Relaxed structures from a DFT study of interstitial Li at the As core of the 90° Shockley partial in BAs (F-43m)

They can include metastable forms and reference structures, such as a clean host or a free molecule. Learned potentials proposed many of the starting structures, and made any amorphous part.

The defect in the dipole's cell (As288B288Li, charge +3), relaxed in r2SCAN:
577
Lattice="16.5858 -16.6472 0.0114 18.557 16.6472 -0.0169 0 0 13.5337" pbc="T T T"
As 17.329 -14.2 0.025
B 19.245 -13.494 0.025
As 13.289 -11.434 0.018
As 19.152 -11.421 0.017
B 15.241 -10.734 0.019
B 21.072 -10.704 0.011
As 9.283 -8.669 0.017
As 15.203 -8.65 0.014
As 21.04 -8.65 0.008
B 17.161 -7.964 0.013
As 17.179 -5.886 0.012
As 22.987 -5.92 0.003
B 24.935 -5.267 0.018
B 7.261 -5.168 0.01
B 13.264 -5.173 0.008
B 19.142 -5.204 0.008
As 24.969 -3.215 0.031
As 7.193 -3.074 0.003
As 13.343 -3.083 0.008
As 19.22 -3.128 0.008
B 21.192 -2.454 0.001
B 3.22 -2.427 0.025
B 15.355 -2.414 0.009
As 15.573 -0.337 0.021
B 0.99 0.358 0.033
B 17.556 0.354 0.003
As 17.79 2.428 0.008
As 30.01 2.379 0.019
As 6.49 2.487 0.007
As 12.067 2.551 0.021
B 19.776 3.124 0.005
B 25.829 3.065 0.038
B 31.948 3.134 0.012
B 14.002 3.175 0.007
As 14.08 5.227 0.008
As 19.887 5.201 0.006
As 25.847 5.163 0.015
B 16.023 5.902 0.005
B 21.868 5.883 0.009
B 27.846 5.854 0.005
As 10.252 7.972 -0.008
As 16.056 7.965 0.006
As 21.906 7.97 0.007
B 12.194 8.629 0.013
B 17.997 8.661 0.003
B 23.875 8.659 0.011
As 12.187 10.669 0.03
As 17.98 10.734 0.002
As 23.862 10.758 0.004
B 14.109 11.367 -0.004
B 19.918 11.435 0.002
As 19.84 13.513 0.002
B 15.949 14.178 -0.006
B 26.92 -2.616 0.11
As 2.99 -0.335 0.065
B 6.743 0.393 0.079
B 11.607 0.566 0.292
As 27.297 -0.646 0.446
B 9.951 0.56 0.991
As 9.325 2.537 1.528
As 10.307 -3.002 1.59
As 29.548 -0.566 1.563
B 7.365 5.962 1.643
As 14.412 -14.209 1.713
B 16.34 -13.497 1.716
As 16.237 -11.423 1.71
As 22.039 -11.398 1.693
B 12.261 -10.776 1.708
B 18.174 -10.729 1.707
As 12.238 -8.663 1.7
As 18.137 -8.656 1.703
As 23.932 -8.653 1.678
B 8.292 -7.959 1.71
B 14.213 -7.965 1.706
B 20.079 -7.963 1.7
B 25.876 -8.01 1.694
As 25.875 -5.981 1.705
As 14.23 -5.869 1.706
As 20.094 -5.898 1.699
As 8.293 -5.834 1.698
B 16.212 -5.193 1.704
B 22.044 -5.223 1.695
B 10.282 -5.123 1.651
As 22.108 -3.156 1.697
As 4.246 -3.1 1.719
As 16.294 -3.11 1.707
B 29.715 -2.596 1.703
B 24.062 -2.506 1.713
B 6.204 -2.365 1.729
B 12.386 -2.353 1.683
B 18.283 -2.426 1.7
As 18.474 -0.351 1.692
As 24.221 -0.424 1.693
B 20.473 0.347 1.674
B 14.694 0.365 1.726
B 33.239 0.351 1.687
As 14.901 2.443 1.702
As 20.727 2.418 1.695
As 3.64 2.456 1.709
B 28.891 2.994 1.703
B 16.861 3.127 1.701
B 22.754 3.095 1.717
B 5.522 3.193 1.688
B 11.18 3.297 1.683
As 28.832 5.131 1.697
As 16.967 5.201 1.698
As 22.852 5.184 1.702
As 11.205 5.304 1.692
B 24.855 5.842 1.722
B 13.144 5.929 1.697
B 18.927 5.895 1.698
As 13.161 7.967 1.705
As 18.967 7.972 1.697
As 24.878 7.964 1.704
B 15.093 8.652 1.697
B 20.925 8.667 1.698
As 15.077 10.709 1.698
As 20.912 10.751 1.696
B 16.998 11.417 1.694
B 22.867 11.459 1.697
As 16.924 13.487 1.689
B 18.835 14.201 1.692
As 18.623 16.294 1.699
B 27.811 -5.336 1.756
As 27.81 -3.311 1.807
As 12.73 -0.28 1.766
B 3.965 0.377 1.769
As 26.756 2.326 1.785
As 6.031 -0.267 1.866
B 26.213 0.265 1.943
As 9.849 -0.234 3.025
B 8.353 3.271 3.249
B 9.402 -2.299 3.291
As 32.291 -0.383 3.347
B 30.249 0.318 3.329
As 8.329 5.295 3.315
As 17.333 -14.2 3.407
B 19.246 -13.489 3.408
As 13.283 -11.441 3.399
As 19.151 -11.422 3.399
B 15.238 -10.739 3.399
B 21.073 -10.721 3.392
As 9.281 -8.676 3.399
As 15.203 -8.655 3.396
As 21.037 -8.664 3.39
B 17.161 -7.967 3.394
B 22.97 -7.985 3.376
B 11.251 -7.95 3.387
As 17.18 -5.889 3.393
As 22.972 -5.945 3.385
As 11.259 -5.829 3.369
B 24.915 -5.323 3.39
B 13.253 -5.158 3.397
B 19.142 -5.203 3.391
B 7.311 -5.108 3.399
As 24.929 -3.304 3.399
As 30.65 -3.216 3.415
As 13.311 -3.06 3.406
As 19.222 -3.129 3.389
As 7.3 -2.971 3.393
B 3.203 -2.431 3.402
B 15.34 -2.407 3.404
B 21.186 -2.446 3.386
As 21.346 -0.369 3.372
As 2.974 -0.338 3.416
As 15.554 -0.331 3.439
B 23.3 0.311 3.352
B 0.999 0.361 3.394
B 11.789 0.394 3.442
B 17.561 0.355 3.41
As 17.794 2.429 3.394
As 23.711 2.369 3.417
As 29.972 2.391 3.382
As 12.03 2.482 3.372
As 6.468 2.554 3.395
B 13.977 3.14 3.39
B 19.782 3.122 3.39
B 31.932 3.124 3.38
As 25.843 5.134 3.434
As 14.067 5.208 3.389
As 19.892 5.202 3.388
B 27.84 5.843 3.397
B 16.015 5.89 3.389
B 21.875 5.888 3.392
B 10.252 5.962 3.376
As 10.252 7.988 3.386
As 16.051 7.956 3.388
As 21.915 7.98 3.388
B 12.198 8.629 3.402
B 17.992 8.656 3.388
B 23.89 8.678 3.392
As 12.193 10.661 3.424
As 17.976 10.729 3.386
As 23.889 10.79 3.385
B 14.107 11.376 3.398
B 19.913 11.43 3.386
As 19.832 13.506 3.382
B 15.946 14.179 3.38
B 26.829 -2.602 3.506
B 25.807 3.011 3.48
B 6.921 0.559 3.689
As 26.513 -0.599 3.818
B 8.567 0.551 4.398
As 24.221 -0.567 4.933
As 9.192 2.519 4.928
As 10.294 -3.002 5.039
B 7.372 5.952 5.031
As 14.395 -14.212 5.092
B 16.33 -13.503 5.097
As 16.231 -11.427 5.093
As 22.036 -11.389 5.091
B 12.281 -10.745 5.09
B 18.17 -10.734 5.091
As 18.132 -8.661 5.087
As 23.935 -8.654 5.065
As 12.252 -8.648 5.08
B 8.29 -7.964 5.091
B 14.22 -7.957 5.086
B 20.073 -7.973 5.082
B 25.874 -7.993 5.086
As 25.874 -5.961 5.096
As 14.238 -5.867 5.083
As 20.086 -5.911 5.082
As 8.292 -5.841 5.086
B 27.81 -5.311 5.123
B 16.218 -5.192 5.084
B 22.03 -5.244 5.076
B 10.275 -5.124 5.066
As 22.08 -3.194 5.077
As 4.226 -3.117 5.086
As 16.305 -3.113 5.085
B 24.021 -2.581 5.074
B 29.664 -2.509 5.089
B 6.164 -2.367 5.083
B 18.292 -2.424 5.082
B 12.338 -2.348 5.118
As 29.485 -0.413 5.059
As 18.493 -0.349 5.091
B 3.847 0.374 5.123
B 14.576 0.371 5.144
B 20.472 0.351 5.072
B 33.227 0.351 5.051
As 14.886 2.441 5.091
As 20.728 2.422 5.083
As 3.636 2.463 5.09
B 16.857 3.123 5.083
B 22.745 3.104 5.086
B 28.955 3.092 5.097
B 5.526 3.213 5.091
B 11.13 3.173 5.058
As 11.178 5.234 5.062
As 16.965 5.199 5.081
As 22.847 5.187 5.085
As 28.879 5.181 5.084
B 13.123 5.895 5.08
B 18.927 5.891 5.08
B 24.845 5.861 5.101
As 13.15 7.946 5.088
As 18.967 7.968 5.079
As 24.873 7.97 5.086
B 15.088 8.634 5.08
B 20.924 8.661 5.08
As 15.078 10.691 5.08
As 20.908 10.745 5.077
B 16.997 11.416 5.077
B 22.861 11.446 5.076
As 16.928 13.491 5.074
B 18.842 14.202 5.075
As 18.635 16.296 5.062
As 27.801 -3.278 5.161
As 5.798 -0.285 5.173
As 12.499 -0.258 5.24
As 26.987 2.351 5.164
B 27.535 0.31 5.324
As 8.673 -0.265 6.404
B 9.143 -2.33 6.666
As 21.427 -0.378 6.728
B 23.48 0.31 6.7
B 30.417 0.307 6.719
As 23.752 2.377 6.745
B 8.349 3.251 6.66
As 8.321 5.28 6.717
As 17.329 -14.2 6.792
B 19.245 -13.494 6.791
As 13.286 -11.435 6.784
As 19.152 -11.421 6.784
B 15.239 -10.734 6.786
B 21.072 -10.704 6.778
As 9.283 -8.673 6.784
As 15.203 -8.65 6.78
As 21.04 -8.649 6.775
B 11.255 -7.959 6.769
B 17.161 -7.964 6.779
B 22.978 -7.967 6.76
As 17.179 -5.886 6.778
As 22.987 -5.918 6.769
As 11.272 -5.849 6.751
B 24.933 -5.264 6.785
B 7.261 -5.168 6.777
B 13.264 -5.173 6.775
B 19.143 -5.202 6.775
As 24.965 -3.212 6.796
As 30.645 -3.226 6.764
As 7.194 -3.074 6.77
As 13.343 -3.083 6.775
As 19.224 -3.127 6.775
B 3.22 -2.427 6.792
B 15.356 -2.414 6.775
B 21.196 -2.449 6.767
As 32.36 -0.374 6.75
As 2.99 -0.335 6.832
As 15.574 -0.337 6.788
B 0.989 0.358 6.801
B 6.743 0.393 6.846
B 17.557 0.354 6.77
As 17.793 2.427 6.775
As 29.999 2.38 6.784
As 6.49 2.487 6.774
As 12.067 2.551 6.788
B 25.821 3.02 6.798
B 19.78 3.123 6.772
B 31.94 3.132 6.778
B 14.002 3.175 6.774
As 25.849 5.14 6.781
As 14.08 5.227 6.775
As 19.89 5.199 6.773
B 10.251 5.94 6.751
B 16.022 5.903 6.772
B 21.871 5.881 6.775
B 27.84 5.851 6.771
As 10.252 7.973 6.759
As 16.056 7.965 6.773
As 21.907 7.968 6.774
B 12.193 8.631 6.78
B 17.996 8.661 6.77
B 23.876 8.659 6.777
As 12.185 10.672 6.797
As 17.98 10.734 6.769
As 23.862 10.757 6.771
B 14.107 11.37 6.763
B 19.918 11.435 6.769
As 19.84 13.513 6.77
B 15.945 14.18 6.762
B 26.907 -2.584 6.875
B 11.607 0.566 7.058
As 27.217 -0.589 7.176
B 9.951 0.56 7.758
As 29.495 -0.558 8.313
As 9.324 2.537 8.295
As 23.932 -8.653 8.444
B 10.282 -5.123 8.418
As 10.307 -3.003 8.357
B 12.386 -2.353 8.449
As 24.238 -0.408 8.445
B 20.479 0.346 8.43
B 11.18 3.297 8.45
B 7.365 5.963 8.41
As 14.41 -14.209 8.478
B 16.339 -13.497 8.482
As 16.236 -11.423 8.476
As 22.039 -11.398 8.46
B 12.258 -10.777 8.474
B 18.174 -10.729 8.474
As 12.237 -8.664 8.466
As 18.137 -8.655 8.469
B 8.292 -7.96 8.476
B 14.212 -7.965 8.473
B 20.079 -7.963 8.467
B 25.876 -8.009 8.461
As 25.874 -5.979 8.47
As 14.23 -5.869 8.472
As 20.095 -5.897 8.466
As 8.293 -5.834 8.464
B 27.806 -5.327 8.52
B 16.212 -5.192 8.471
B 22.045 -5.22 8.462
As 22.111 -3.153 8.463
As 4.246 -3.1 8.485
As 16.295 -3.11 8.474
B 29.704 -2.584 8.465
B 24.064 -2.492 8.48
B 6.204 -2.365 8.495
B 18.284 -2.425 8.466
As 18.479 -0.351 8.456
As 12.73 -0.28 8.533
B 3.965 0.377 8.536
B 14.694 0.365 8.491
B 33.235 0.351 8.452
As 26.74 2.319 8.534
As 14.901 2.442 8.468
As 20.74 2.415 8.455
As 3.64 2.456 8.476
B 28.874 2.989 8.47
B 16.861 3.127 8.466
B 22.775 3.083 8.456
B 5.522 3.193 8.455
As 28.829 5.127 8.461
As 16.967 5.201 8.464
As 22.857 5.175 8.462
As 11.204 5.304 8.458
B 24.857 5.841 8.48
B 13.144 5.929 8.463
B 18.927 5.895 8.463
As 13.16 7.968 8.471
As 18.968 7.972 8.463
As 24.879 7.962 8.469
B 15.092 8.653 8.464
B 20.925 8.667 8.462
As 15.076 10.71 8.464
As 20.913 10.751 8.462
B 16.997 11.418 8.46
B 22.867 11.459 8.463
As 16.923 13.488 8.455
B 18.834 14.202 8.459
As 18.62 16.295 8.465
As 27.802 -3.299 8.562
As 6.031 -0.267 8.633
B 26.195 0.289 8.7
As 9.849 -0.234 9.791
B 8.353 3.271 10.016
B 22.97 -7.985 10.143
As 11.259 -5.829 10.136
B 9.402 -2.299 10.058
As 21.342 -0.369 10.133
As 32.285 -0.382 10.111
B 23.293 0.313 10.099
B 30.242 0.313 10.082
As 29.975 2.388 10.138
As 12.03 2.482 10.138
B 19.782 3.121 10.146
B 31.933 3.124 10.145
As 8.329 5.295 10.082
B 21.875 5.888 10.149
B 10.252 5.962 10.142
As 19.832 13.506 10.148
B 15.943 14.181 10.144
As 17.333 -14.2 10.173
B 19.246 -13.489 10.175
As 13.283 -11.441 10.164
As 19.151 -11.422 10.166
B 15.238 -10.739 10.165
B 21.073 -10.721 10.159
As 9.281 -8.675 10.165
As 15.203 -8.655 10.162
As 21.037 -8.664 10.156
B 17.161 -7.967 10.161
B 11.251 -7.949 10.154
As 17.18 -5.889 10.159
As 22.972 -5.945 10.151
B 24.915 -5.322 10.157
B 13.253 -5.158 10.164
B 19.142 -5.203 10.157
B 7.311 -5.108 10.165
As 24.929 -3.303 10.161
As 30.646 -3.211 10.174
As 13.311 -3.06 10.172
As 19.222 -3.129 10.155
As 7.3 -2.971 10.159
B 3.203 -2.431 10.169
B 15.34 -2.407 10.17
B 21.186 -2.446 10.151
As 2.974 -0.338 10.182
As 15.554 -0.331 10.205
B 0.999 0.361 10.16
B 11.789 0.394 10.209
B 17.561 0.355 10.172
As 17.794 2.428 10.156
As 23.709 2.371 10.177
As 6.468 2.554 10.162
B 25.807 3.024 10.226
B 13.978 3.14 10.156
As 25.842 5.141 10.196
As 14.067 5.208 10.155
As 19.893 5.201 10.151
B 27.841 5.844 10.161
B 16.015 5.89 10.154
As 10.252 7.988 10.152
As 16.051 7.956 10.154
As 21.915 7.98 10.151
B 12.197 8.63 10.166
B 17.992 8.656 10.154
B 23.89 8.678 10.156
As 12.192 10.663 10.185
As 17.976 10.73 10.152
As 23.889 10.79 10.151
B 14.105 11.379 10.163
B 19.913 11.43 10.152
B 26.83 -2.603 10.274
B 6.921 0.559 10.456
As 26.534 -0.599 10.561
B 8.567 0.551 11.165
As 24.195 -0.582 11.673
As 9.193 2.519 11.695
As 23.936 -8.655 11.831
As 12.253 -8.646 11.846
B 20.073 -7.973 11.849
As 14.238 -5.867 11.85
As 20.085 -5.912 11.849
B 22.03 -5.246 11.843
B 10.275 -5.124 11.832
As 22.076 -3.197 11.843
As 10.294 -3.002 11.806
B 24.021 -2.59 11.843
B 6.164 -2.368 11.85
B 18.291 -2.425 11.848
As 29.497 -0.416 11.824
B 20.465 0.352 11.832
B 33.228 0.35 11.812
As 20.715 2.424 11.844
B 16.857 3.123 11.847
B 22.724 3.116 11.831
B 11.13 3.173 11.825
As 11.178 5.233 11.829
As 16.965 5.199 11.847
As 22.841 5.197 11.846
As 28.884 5.187 11.85
B 13.124 5.895 11.846
B 18.927 5.89 11.845
B 7.372 5.951 11.797
As 18.967 7.968 11.845
B 15.088 8.635 11.846
B 20.924 8.66 11.845
As 15.078 10.691 11.844
As 20.908 10.744 11.843
B 16.997 11.416 11.843
B 22.861 11.446 11.843
As 16.928 13.49 11.838
B 18.842 14.202 11.84
As 18.636 16.295 11.828
As 14.397 -14.212 11.857
B 16.332 -13.503 11.863
As 16.232 -11.427 11.859
As 22.036 -11.389 11.858
B 12.286 -10.742 11.856
B 18.17 -10.734 11.858
As 18.132 -8.661 11.854
B 8.29 -7.963 11.857
B 14.221 -7.956 11.853
B 25.875 -7.994 11.853
As 25.875 -5.962 11.861
As 8.292 -5.84 11.853
B 27.813 -5.317 11.888
B 16.218 -5.192 11.851
As 27.806 -3.288 11.923
As 4.226 -3.117 11.853
As 16.304 -3.113 11.852
B 29.667 -2.514 11.855
B 12.339 -2.348 11.885
As 5.798 -0.285 11.939
As 18.487 -0.349 11.855
B 3.847 0.374 11.89
B 14.577 0.371 11.91
As 14.886 2.441 11.857
As 27.012 2.386 11.897
As 3.636 2.463 11.857
B 28.985 3.098 11.863
B 5.526 3.213 11.858
B 24.841 5.866 11.862
As 13.15 7.946 11.853
As 24.872 7.974 11.852
As 12.499 -0.258 12.006
B 27.548 0.296 12.091
As 8.673 -0.265 13.171
Li 25.567 0.878 13.296
B 9.143 -2.33 13.433
B 8.349 3.251 13.426
B 11.257 -7.958 13.536
B 22.979 -7.968 13.526
As 11.272 -5.848 13.518
As 30.65 -3.23 13.53
As 21.396 -0.382 13.497
As 32.371 -0.375 13.515
B 23.416 0.304 13.479
B 30.429 0.307 13.485
As 23.678 2.42 13.518
As 8.321 5.28 13.484
B 10.251 5.94 13.518
